1. reaction Hdmap* → dmap* + H* on Al/Cu-terminated θ-CuAl2(101), Hdmap: 1-dimethylamino-2-propanol, dmap: 1-dimethylamino-2-propoxide: r2SCAN+rVV10//rev-vdW-DF2 (remark: the same calculation in rev-vdW-DF2 missed its lab check) reaction barrier measured from the adsorbed reactant 0.41 eV, saddle-point energy with respect to the gaseous reactant -1.22 eV
2. the reaction CoCp(CO)2* → Co(cyclo[CCHCHCHCH])(CO)2* + H* on Si-terminated CoSi2(111) precovered with 2.7 N(CH3)2 per nm², 1.49 nm² cell: r2SCAN+rVV10//rev-vdW-DF2 (remark: the same calculation in rev-vdW-DF2 missed its lab check on clean surfaces' barriers) reaction barrier measured from the adsorbed reactant 1.24 eV, saddle-point energy with respect to the gaseous reactant -0.22 eV, transition-state destabilization relative to the clean surface, both energies referenced to the gas (positive = less stable) 0.76 eV
3. elementary step CHCHC* → CHCC* + H* on the Si-terminated ZrSi2(021) surface, axes c < a < b: optB88-vdW//rev-vdW-DF2 (remark: the same calculation in rev-vdW-DF2 missed its lab check; a much lower path may exist) reaction barrier measured from the adsorbed reactant 1.52 eV
4. dissociation of adsorbed (CH3)3CNH2 into adsorbed CH3C(CH2)(CH3)NH2 and H on NH-precovered Ru(0001) (7.9 NH per nm²), simulation cell of 1.02 nm² in the surface plane: RPBE//rev-vdW-DF2 (remark: the layer rearranges into a higher form than its reference, and a lower one may exist; the reactant is unbound in this method, so this means little) reaction barrier measured from the adsorbed reactant 1.19 eV
5. CH2CCHC(CH2)O(ads) → CH2CCHCCH2(ads) + O(ads) on Al/Cu-terminated η2-CuAl(001) in the b < c < a axis setting: r2SCAN+rVV10//rev-vdW-DF2 (remark: the same calculation in rev-vdW-DF2 missed its lab check; a much lower path may exist) reaction barrier measured from the adsorbed reactant 1.63 eV
6. splitting of surface-bound SiH3Cl into surface-bound SiH2Cl and one hydrogen adatom on the Si termination of C54-TiSi2(111) precovered with C6H6 at an areal density of 1.7 nm⁻², simulation cell of 1.82 nm² in the surface plane: RPBE//rev-vdW-DF2 (remark: a pose with a barely broken bond is lower; an adsorbed state may be short-lived; the reactant is unbound in this method, so this means little) reaction barrier measured from the adsorbed reactant 0.10 eV
7. reaction SiH3CH3* → CH3* + SiH3* on Si-terminated NiSi2(111) precovered with 5.2 CH3 per nm², simulation cell of 1.15 nm² in the surface plane: r2SCAN+rVV10//rev-vdW-DF2 (remark: the same calculation in rev-vdW-DF2 missed its lab check on clean surfaces' barriers) reaction barrier measured from the adsorbed reactant 1.83 eV, reverse activation energy relative to the separately adsorbed products 2.40 eV, saddle-point energy with respect to the gaseous reactant 1.54 eV
8. HCHO* dissociation into HCO* + H* on the Ir(111) surface at an acac coverage of 3.1 nm⁻², 1.61 nm² cell, acac: acetylacetonate: optB88-vdW//rev-vdW-DF2 (remark: the same calculation in rev-vdW-DF2 missed its lab check on clean surfaces' barriers; the layer rearranges into a higher form than its reference, and a lower one may exist; the layer has a lower arrangement that the search missed; the search may have missed a lower arrangement of the layer; the saddle is mainly another motion than the bond's breaking) reaction barrier measured from the adsorbed reactant 0.14 eV
9. elementary step SiCl3N(C(CH3)(NCH3))(CH3)* → SiCl3* + Me-amd* on Ni/Si-terminated NiSi(010), axis setting b < a < c, Me-amd: N,N'-dimethylacetamidinate: optB88-vdW//rev-vdW-DF2 (remark: the same calculation in rev-vdW-DF2 missed its lab check; a lower, chelated state may have been missed; the saddle is mainly another motion than the bond's breaking) reaction barrier measured from the adsorbed reactant 1.19 eV
10. reaction Al(CH3)3* → Al(CH3)2* + CH3* on Al-terminated γ-TiAl(110) precovered with 8.8 Cl per nm², simulation cell of 1.37 nm² in the surface plane: rev-vdW-DF2 (remark: this method missed its lab check on clean surfaces' barriers; the surface itself rearranges; the layer rearranges into a lower form than its reference; an adsorbed state may be short-lived; the layer has a lower arrangement that the search missed; counts from the reactant's rearranged layer; the search may have missed a lower arrangement of the layer; may include a further rebuilding of the surface; the layer is metastable) reaction barrier measured from the adsorbed reactant 0.49 eV
11. reaction Ru(acac)2(CO)2* → Ru(acac)(CO)2* + acac* on Al/Ru-terminated RuAl(110), acac: acetylacetonate: RPBE//rev-vdW-DF2 (remark: DFT didn't follow the whole path; the reactant is unbound in this method, so this means little) reaction barrier measured from the adsorbed reactant 0.59 eV
12. elementary step SiHCl3* → SiCl3* + H* on CoSi(100) (Co/Si termination, Si precoverage 13.7 nm⁻²), simulation cell of 1.17 nm² in the surface plane: r2SCAN+rVV10//rev-vdW-DF2 (remark: the same calculation in rev-vdW-DF2 missed its lab check on clean surfaces' barriers; the slab's lower magnetic state isn't used) reaction barrier measured from the adsorbed reactant 0.77 eV, saddle-point energy with respect to the gaseous reactant 0.33 eV